low quartz (silicon(IV) oxide), C$_{O}$-K$_{i}$ pair, μ$_{tot}$(q = +1) = 2 μB, μ$_{tot}$(q = 0) = 1 μB, q = 0 in a metastable atomic configuration / r²SCAN + one-dimensional multiphonon theory with HSE06 coupling (remark: the carrier changes its orbital on the way; other routes probably dominate; such values missed their lab check badly, and real capture can be far faster) / direct multiphonon capture cross-section at 300 K (hole capture at charge 0): 1.2e-22 cm²
diamond cubic Si [Fd-3m], Ga on Si's site next to interstitial Mn, charge 0, spin 2, about Cs symmetry, nucleus: Si with 4 Si at 2.33 to 2.42 Å and 1 Mn at 2.49 Å, 2.49 Å from the atom with the most spin, mean of 2 alike / HSE06 (remark: the isotropic part lacks core polarization) / isotropic ²⁹Si hyperfine coupling a: 6.71 MHz / axial ²⁹Si hyperfine coupling b (A∥ = a + 2b): 1.03 MHz
diffusion of the interstitial N along the (114)[1-10] symmetric tilt grain boundary in C11b MoSi2 / RPBE (remark: not checked against measurements) / segregation energy from the same defect in bulk MoSi2 (negative if bound): -2.24 eV
N$_{2}$O on Rh(111) with 3.0 preadsorbed PF$_{3}$ per nm², periodic surface cell of 1.01 square nanometres / optB88-vdW//rev-vdW-DF2 (remark: the same calculation in rev-vdW-DF2 missed its lab check on clean surfaces) / adsorption energy (negative if bound): -0.57 eV / change in adsorption energy from the clean surface (positive if weaker): 0.01 eV
surface reaction SiHI$_{2}$_ad → SiI$_{2}$_ad + H_ad on Si-terminated Mo$_{3}$Si(110) in the presence of 4.4 coadsorbed Cl per nm², periodic surface cell of 1.35 square nanometres / r²SCAN+rVV10//rev-vdW-DF2 (remark: the same calculation in rev-vdW-DF2 missed its lab check on clean surfaces' barriers; the clean surface's value is doubtful) / energy of the transition state less that on the clean surface, both relative to the gas: -0.35 eV
CH2CH2I adsorbed on Ir(111) precovered with 1.9 (EtCp) per nm², 1.61 nm² cell / optB88-vdW//rev-vdW-DF2 (remark: the same calculation in rev-vdW-DF2 missed its lab check on clean surfaces; the clean surface's cell may differ in width) / change in adsorption energy from the clean surface (positive if weaker): 0.22 eV
amorphous Zr2Al2O7, reaction Zr-O + H2 → Zr-H + H-O of one molecule with one Zr-O bond, at one 2.17 Å bond picked as typical, with the attacked Zr bonded to 7 O, and the leaving O to 1 Al and 2 Zr at angles of 97° and 107° to the bond / PBE0-D3(BJ) on r²SCAN+rVV10 geometries (remark: a learned potential made the glass) / calculated gap of the cell at Γ (before the molecule comes): 5.81 eV / calculated gap of the cell at Γ (with the molecule beside it, before it reacts): 5.82 eV
SiHI2 adsorbed on Si-terminated tetragonal WSi2(112) precovered with 14.5 F per nm², 1.24 nm² cell / rev-vdW-DF2 (remark: the surface itself rearranges; the layer rearranges into a higher form than its reference, and a lower one may exist; the layer has a lower arrangement that the search missed; may include a further rebuilding of the surface) / shortest bond from adsorbate Si to surface Si: 2.38 Å / longest I-Si bond length within the adsorbate: 2.48 Å / Si-H bond length within the adsorbate: 1.50 Å